Simulation summary

crystal  space group  case  theory  remark  defect formation energy [eV]
In3AlAs4  Cm  neutral In vacancy (site 2 of 6), 48-atom cell, from the pure elements  DFT (r2SCAN)  -  3.87
Lu2GeSiO7  Cm  neutral missing O atom (site 1 of 5), pure-element reservoirs, 33-atom supercell  DFT (r2SCAN)  -  4.24
SrRu2SiP  I4mm  neutral P-on-Ru antisite, 25-atom cell, from the pure elements  DFT (r2SCAN)  -  2.65
Fe3Al2Si  P6_3/mmc  neutral missing Fe atom, pure-element reservoirs, 36-atom supercell  hybrid DFT (HSE06)  doubtful: it includes the strain energy of another functional's geometry  1.31
YNiGe  Pnma  neutral B interstitial, 24-atom cell, from the pure elements  DFT (PBEsol)  -  1.05
VSiSb  P4/nmm  neutral missing vanadium atom, pure-element reservoirs, 24-atom supercell  DFT (r2SCAN)  -  2.49
LaCo2BP  I4mm  neutral P-on-B antisite, pure-element reservoirs, 25-atom supercell  DFT (PBEsol)  -  -1.21
VSb2Se4  C2/m  neutral missing vanadium atom (site 2 of 2), pure-element reservoirs, 28-atom supercell  rVV10  doubtful: it relaxed to a cell whose proportions differ from the given one's by over 8%  0.42
Ti5Te8  C2/m  neutral Te vacancy (site 2 of 3), 26-atom cell, Te-rich  PET-MAD-S 1.6 (machine-learned potential)  -  2.51
CoGaB2O6  R-3  neutral missing B atom, pure-element reservoirs, 40-atom supercell  DFT (PBEsol)  doubtful  7.95
La2Rh3AuGa4  P-4m2  neutral missing Rh atom (4-fold site), pure-element reservoirs, 30-atom supercell  PET-OMat-S (machine-learned potential)  -  1.27
PdAu2Ag5  Pbam  neutral Au-on-Pd antisite, 32-atom cell, from the pure elements  WC  doubtful: it includes the strain energy of another functional's geometry  0.11